DFT results

Calculations on cluster of 5 Nb atoms on Ti(0001) (lowest in energy among the heaped or upright isomers) with DFT (PBEsol) (remark: the program warned about an electronic state; the slab's magnetism may be an artefact) yield a minimum Nb-Nb interatomic distance in the cluster of 2.50 angstrom, a minimum distance to surface Ti atoms of 2.41 angstrom, a net Hirshfeld spin moment of the cluster of 0.0 μB and a cluster/support interaction energy with the isolated cluster kept at its adsorbed geometry (positive for attraction) of 17.24 eV. Calculations on a 3-atom Nb cluster on H-terminated Ru(0001), H in fcc sites at full monolayer coverage (energetically best arrangement flat on the substrate) with r2SCAN+rVV10 yield a minimum Nb-Nb interatomic distance in the cluster of 2.61 angstrom, a minimum distance to surface H atoms of 1.96 angstrom, a Bader net charge on the supported cluster (positive = electron-deficient) of 2.00 e, a net Hirshfeld spin moment of the cluster of 0.0 μB and a cluster/support interaction energy with the isolated cluster kept at its adsorbed geometry (positive for attraction) of 9.34 eV. With r2SCAN+rVV10, we obtain for a 6-atom Nb cluster on bare rutile TiO2(110) (lowest flat-lying form) (remark: depends on the slab's thickness) a minimum Nb-Nb interatomic distance in the cluster of 2.46 angstrom, a minimum distance to surface O atoms of 2.03 angstrom, a Bader net charge on the supported cluster (positive = electron-deficient) of 4.51 e, a net Hirshfeld spin moment of the cluster of 2.6 μB and a cluster/support interaction energy with the isolated cluster kept at its adsorbed geometry (positive for attraction) of 18.44 eV.